Compound  Symmetry  System  Theory  Remark  Ionization energy [eV]
ThOSe (100)  No. 129  film 4.0 angstroms in thickness  DFT (PBEsol)  -  6.0
InGaAsSb (11-20)  No. 156  film 6.5 angstroms in thickness  DFT (PBE)  -  4.9
AlBAs₂ (11-20)  No. 160  film 9.3 angstroms in thickness  HSE06 hybrid DFT  -  5.4
MoAsBr  -  point defect S_Br in a sheet, 1 of 12 replaced  HSEsol  doubtful  6.4